crystal  symmetry  functional  result
PtPdSe4  #12  HSE06  calculated bandgap energy 0.0 eV
NH4CaBr3  #4  r²SCAN+rVV10  magnitude of e²qQ/h at the N site 0.108 MHz; N NQR frequency ν_NQR (highest line) 0.091 MHz
MnSiF6·6H2O  #147  HSE06  maximum absolute local magnetic moment on Mn (atomic-sphere integration) 4.32 μ_B
InAuCu  #74  r²SCAN  plasma energy ħω_p 6.55 eV; Fermi velocity vF (rms) 9.71 ×10⁵ m/s; product of resistivity and mean free path 11.8 ×10⁻¹⁶ Ω m²; minimum plasma frequency 6.09 eV; maximum plasma frequency 6.78 eV; resistivity–mean free path product along the best axis 11.0 ×10⁻¹⁶ Ω m²
IrNb3Te6  P6322  r²SCAN  intensity reflection coefficient at 450 nm 46 %; intensity reflection coefficient at 550 nm 40 %; intensity reflection coefficient at 633 nm 40 %; intensity reflection coefficient at 650 nm 42 %
Fe2YB6  #71  r²SCAN  4d-projected local density of states at the Fermi level per eV per yttrium atom 0.11; 3d-projected local density of states at the Fermi level per eV per iron atom 0.64; 2p-projected local density of states at the Fermi level per eV per boron atom 0.097
Pd4BaSi12  #204  r²SCAN  σ_abs/V for a small spherical nanoparticle in water at λ = 400–700 nm 13 μm²/μm³; σ_abs/V for a small spherical nanoparticle in water at λ = 700–1350 nm 5.3 μm²/μm³
SnON  #12  r²SCAN+rVV10  heat of formation -0.8 eV per atom
Cd2BiSbO6  #146  r²SCAN  me* in the ab plane 0.45 m_e; electron effective mass along the c axis 2.0 m_e
ZrCaP2  #166  r²SCAN  unscreened Drude ħω_p 2.06 eV; lowest principal unscreened plasma frequency 1.78 eV; lowest bulk plasmon energy 16.93 eV; solar-weighted absorptance of an optically thick sample 59 %; light transmittance τv of a 10 nm layer 41 %; energy width ΔE of the hyperbolic window 0.00 eV
Pt12FeMn3  #123  r²SCAN  Bader volume averaged over Mn sites 9.6 Å3; Bader volume averaged over Fe sites 9.5 Å3; Bader volume averaged over Pt sites 16.7 Å3
UKOS2  #11  r²SCAN+rVV10 shifted to the HSE06 gap  absorption threshold for vertical transitions at α = 1 μm⁻¹ 3.13 eV; calculated absorption onset relative to the band gap 0.12 eV; absorption threshold for vertical transitions at α = 10 μm⁻¹ 4.46 eV; direct optical absorption coefficient α at λ = 589 nm 0.00 per μm; maximum theoretical PV efficiency for a 0.5-micrometer-thick absorber (direct absorption only) 1.7 %